{"compound": "Ca4IrPt", "space_group": "C2/c", "system": "(001) surface, 7.8 Å film", "method": "PBEsol", "electron work function [eV]": 3.03}
{"compound": "Y5Sc3 intermetallic", "space_group": "P4mm", "system": "neutral native Sc interstitial (Sc_i), 32-atom cell, Sc-rich", "method": "AM05", "remark": "doubtful: it includes the strain energy of another functional's geometry", "E_f [eV]": 1.23}
{"compound": "As1 Hf4 P1 Sb2", "space_group": "P-3m1", "system": "neutral As antisite on the P site (As_P), 32-atom cell, from the pure elements", "method": "PBEsol", "E_f [eV]": 0.79}
{"compound": "lithium titanium oxide LiTi3O6", "space_group": "R3", "system": "neutral Li antisite on the Ti site (Li_Ti) (site 3 of 3), 40-atom cell, from the pure elements", "method": "HSE06", "remark": "doubtful: it includes the strain energy of another functional's geometry", "E_f [eV]": 0.77}